We ran CCSD(T)//ωB97X-D3(BJ) on SeCl⁻ formation from gaseous Se(SiH3)Cl by electron-induced dipolar dissociation with loss of SiH3⁺ (remark: not checked against measurements) and found that its thermodynamic threshold energy at 0 K is 8.64 eV.
We ran r²SCAN on an In atom (bonded to 6 O; 2.25 Å from the defect) at an O vacancy holding one H (charge +1; as H on metal; the missing O was bonded to 1 In and 2 Ga; nearest metals Ga at 1.7 Å, Ga at 1.9 Å, In at 2.2 Å, Ga at 3.4 Å and In at 3.4 Å) in amorphous phase of In-Ga-Zn-O with 1:4:1 cation stoichiometry (remark: not checked against measurements; a learned potential made the glass; without the cell's charged background, about 0.2 eV higher per unit of positive charge; with the core hole its sign may differ) and found that its initial-state In 1s core-level binding energy shift relative to the In average in the defect-free film is 0.05 eV and its initial-state In 1s core-level shift (CLS) from the same atom's binding energy in the pristine structure is 0.37 eV.
We ran transition-state theory on r2SCAN+rVV10 on the reaction Ru(PhEt)(Et-chd) → Ru(PhEt)* + Et-chd* (Ru(PhEt)(Et-chd) = (1-ethyl-1,4-cyclohexadiene)(ethylbenzene)ruthenium) at a full inhibitor layer of bis(dimethylamino)dimethylsilane (bound by SiMe2(NMe2)2 → SiC6H17N2* + ½ H2; 1.9 per nm²), less one molecule per cell, on bare (0001) face of ruthenium (supercell area 1.57 nm², p_gas = 10 Pa) (remark: not checked against measurements; a by-product's leaving isn't counted; the product can fall back, so it assumes a further step that takes 1 s; with estimated vibrations) and found that its log10 of the net rate per site in s⁻¹ at 150 °C, ignoring competing reactions is -0.7, its log10 of the net rate per site in s⁻¹ at 250 °C, ignoring competing reactions is -0.9 and its log10 of the net rate per site in s⁻¹ at 350 °C, ignoring competing reactions is -1.1.
We ran HSE06 on r2SCAN+rVV10 geometries on SnS-type monolayer SnS (initially polar structure relaxed at -2% zigzag strain and fixed armchair cell length) (remark: not checked against measurements) and found that its valence band maximum relative to the vacuum above (at 0.75 of the way from Γ to X) is -5.033 eV and its energy of the conduction band bottom at 0.81 of the Γ-to-Y line with the top-side vacuum level set to zero is -2.974 eV.